Within rev-vdW-DF2, a two-dimensional (2D) nanosheet of Janus PtSSe (space group P3m1, #156) (2L) (remark: doubtful) is found to have an electron affinity of 5.28 eV. The (11-20) surface of GaAlNAs (space group P3m1) (7.1 Å film) was studied in DFT (LDA), where its electron affinity equals 4.70 eV. The (110) surface of AlN (space group F-43m) (6.2 Å film) was studied in DFT (r2SCAN), where its electron affinity equals 2.97 eV. Experiment gives AlN (P63mc) an electron affinity of 1.9 eV. A two-dimensional (2D) nanosheet of orthorhombic boron nitride (space group Fmm2, #42) (4L) was studied in HSE06@PBE, where its electron affinity equals 1.56 eV. In experiments on BN (cubic, F-43m), the electron affinity is -0.3 eV. the (11-20) rhombohedral ordered Cd0.5Zn0.5S0.5Se0.5 surface (space group R3m, #160) (10.0 Å thick) was studied in PBE+D3(BJ), where its electron affinity equals 4.04 eV. the (010) monoclinic ordered In0.5Al0.5P surface (space group Cm, #8) (8.0 Å thick) was studied in DFT-PBEsol, where its electron affinity equals 3.79 eV. Within HSE06@PBE, a sheet of Sb2Te2Se is found to have an electron affinity of 3.86 eV. Within DFT-PBEsol, the (10-10) rhombohedral AgLiCl2 surface (space group R-3m, #166) (8.6 Å thick) is found to have an electron affinity of 3.96 eV. Within DFT-PBEsol, the (001) orthorhombic indium(I) iodide surface (space group Cmcm, #63) (4.7 Å thick) is found to have an electron affinity of 3.36 eV. Within HSEsol, the (001) cubic SnOS surface (space group P2_13, #198) (5.7 Å thick) is found to have an electron affinity of 5.37 eV. Within DFT-PBEsol, the (0001) rhombohedral scandium oxide surface (space group R-3c, #167) (4.8 Å thick) is found to have an electron affinity of 0.98 eV. Within PBEsol+D3(BJ)-ATM, the (11-20) rhombohedral ordered Ga0.2Al0.8P0.2As0.8 surface (space group R3m, #160) (8.0 Å thick) is found to have an electron affinity of 4.36 eV. Within DFT (LDA), a sheet of SnCdSSe (space group R3m) (1 layer) (remark: doubtful) is found to have an electron affinity of 4.81 eV. Within DFT-PBEsol, a neutral vacancy on the Te sublattice (V_Te) (site 3 of 4) in a sheet of BiSbSeTe2 (simulation box of 20 atoms) (remark: doubtful) is found to have an electron affinity of 4.43 eV. Within r²SCAN+D3(BJ), a two-dimensional (2D) nanosheet of trigonal WSeTe (space group P-3m1, #164) (2L) (remark: doubtful) is found to have an electron affinity of 4.67 eV. Within DFT-PBEsol, the (110) surface of 3C-SiC (space group F-43m) (20.1 Å film, hydrogen-capped) is found to have an electron affinity of 3.60 eV.